Al/m-HfO₂(-111) (single adatom, clean surface) was studied in HSE06//r²SCAN+rVV10 (remark: the same calculation in r2SCAN+rVV10 missed its lab check on barriers), where its hopping diffusion barrier in the easiest direction equals 0.984 eV and its hopping diffusion barrier in the second easiest direction equals 1.167 eV.